{"compound": "fluorine-terminated silicon (100) in the 2×1 reconstruction (one F at each end of every dimer)", "system": "one impact of a neutral 15 eV Ar atom, incident along the normal, aimed at a point 0.1 Å from the highest atom, which is F, on a line that passes 0.11 Å from F 1.5 Å above the top and 0.60 Å from Si at the top, slab at 0 K", "method": "r2SCAN molecular dynamics", "remark": "the total energy wasn't well conserved; one trajectory, not a mean", "max. recoil KE of any Si slab atom [eV]": 6.08, "max. recoil KE of any F slab atom [eV]": 6.25}